{"compound": "gaseous GeH2F", "system": "name: fluorogermyl radical", "method": "ωB97M-V//ωB97X-D3(BJ)", "Ge(4p) character of the attached electron's orbital at the anion's equilibrium geometry [%]": 56, "Ge(4s) character of the attached electron's orbital at the anion's equilibrium geometry [%]": 20, "H(1s) character of the attached electron's orbital at the anion's equilibrium geometry [%]": 15, "F(2p) character of the attached electron's orbital at the anion's equilibrium geometry [%]": 7, "root-mean-square radius of the excess electron's orbital at the optimized anion geometry [Å]": 1.8}
{"compound": "gaseous GeH(NMe2)2", "system": "name: bis(dimethylamido)hydridogermanium", "method": "ωB97M-V//ωB97X-D3(BJ)", "Ge(4p) character of the attached electron's orbital at the anion's equilibrium geometry [%]": 54, "Ge(4s) character of the attached electron's orbital at the anion's equilibrium geometry [%]": 20, "N(2p) character of the attached electron's orbital at the anion's equilibrium geometry [%]": 11, "H(1s) character of the attached electron's orbital at the anion's equilibrium geometry [%]": 9, "root-mean-square radius of the excess electron's orbital at the optimized anion geometry [Å]": 1.9}
{"compound": "gaseous GeEt", "system": "name: ethylgermanium", "method": "ωB97M-V//ωB97X-D3(BJ)", "Ge(4p) character of the attached electron's orbital at the anion's equilibrium geometry [%]": 97, "root-mean-square radius of the excess electron's orbital at the optimized anion geometry [Å]": 2.1}
{"compound": "gaseous GeO", "system": "name: germanium monoxide", "method": "ωB97M-V//ωB97X-D3(BJ)", "Ge(4p) character of the attached electron's orbital at the anion's equilibrium geometry [%]": 77, "O(2p) character of the attached electron's orbital at the anion's equilibrium geometry [%]": 15, "share of the attached electron's orbital in the relaxed anion not accounted for by the isolated atoms' occupied shells [%]": 8, "root-mean-square radius of the excess electron's orbital at the optimized anion geometry [Å]": 2.4}